First-principles data

With CCSD(T)//ωB97X-D3(BJ), we obtain for the Sn(OH)2 + Cl channel of gas-phase SnCl(OH)2 dissociation (remark: not checked against measurements) a bond dissociation energy at 0 K of 1.74 eV.

With PBE0-D3(BJ)//ωB97X-D3(BJ), we obtain for the gas-phase dissociation Pt(O2CH) → Pt + O2CH (remark: not checked against measurements; a ground state's spin is unsure) a bond dissociation energy at 0 K of 2.92 eV.

With CCSD(T)//ωB97X-D3(BJ), we obtain for the gas-phase dissociation SiF2(NH2) → SiF(NH2) + F (remark: not checked against measurements) a bond dissociation energy at 0 K of 4.52 eV.

With ωB97M-V//ωB97X-D3(BJ), we obtain for the gas-phase dissociation ScMe3 → ScMe2 + CH3 (remark: not checked against measurements) a bond dissociation energy at 0 K of 2.93 eV.

Calculations on the gas-phase dissociation SiF3(OSiH3) → SiF2(OSiH3) + F with CCSD(T)//ωB97X-D3(BJ) (remark: not checked against measurements) yield a bond dissociation energy at 0 K of 7.11 eV.

Calculations on the gas-phase dissociation AlMe3(NHMe2) → AlMe2(NHMe2) + CH3 with B2GP-PLYP-D3(BJ)//ωB97X-D3(BJ) (remark: not checked against measurements) yield a bond dissociation energy at 0 K of 3.62 eV.

Calculations on the CHFCl + I channel of gas-phase CHFClI dissociation with CCSD(T)//ωB97X-D3(BJ) (remark: not checked against measurements) yield a bond dissociation energy at 0 K of 2.04 eV.

Calculations on the BH + F channel of gas-phase BHF dissociation with ωB97M-V//ωB97X-D3(BJ) (remark: not checked against measurements) yield a bond dissociation energy at 0 K of 6.28 eV.

Calculations on the gas-phase dissociation SiHCl2Br → SiHCl2 + Br with B2GP-PLYP-D3(BJ)//ωB97X-D3(BJ) (remark: not checked against measurements) yield a bond dissociation energy at 0 K of 3.92 eV.

With r2SCAN-D4//ωB97X-D3(BJ), we obtain for the TaCl2Br + Cl channel of gas-phase TaCl3Br dissociation (remark: not checked against measurements; a ground state's spin is unsure) a bond dissociation energy at 0 K of 4.55 eV.

Calculations on the CrO2 + Br channel of gas-phase CrO2Br dissociation with B2GP-PLYP-D3(BJ)//ωB97X-D3(BJ) (remark: not checked against measurements; spin-contaminated) yield a bond dissociation energy at 0 K of 3.51 eV.

Calculations on the WBr4 + Cl channel of gas-phase WClBr4 dissociation with PBE0-D3(BJ)//ωB97X-D3(BJ) (remark: not checked against measurements) yield a bond dissociation energy at 0 K of 2.70 eV.

Calculations on the WH2Cl2 + Cl channel of gas-phase WH2Cl3 dissociation with PBE0-D3(BJ)//ωB97X-D3(BJ) (remark: not checked against measurements; a structure keeps a stray imaginary mode) yield a bond dissociation energy at 0 K of 3.60 eV.

Calculations on the gas-phase dissociation SiCl3(OPh) → SiCl2(OPh) + Cl with r2SCAN-D4//ωB97X-D3(BJ) (remark: not checked against measurements) yield a bond dissociation energy at 0 K of 4.67 eV.

Calculations on the gas-phase dissociation SiMe2(SMe) → SiMe(SMe) + CH3 with r2SCAN-D4//ωB97X-D3(BJ) (remark: not checked against measurements) yield a bond dissociation energy at 0 K of 2.20 eV.

With ωB97M-V//ωB97X-D3(BJ), we obtain for the gas-phase dissociation nacnac → CH3NC(CH3)CHC(CH3)N + CH3 (parent molecule: the neutral radical of the N,N'-dimethyl-2,4-pentanediiminato ligand) (remark: not checked against measurements) a bond dissociation energy at 0 K of 3.02 eV.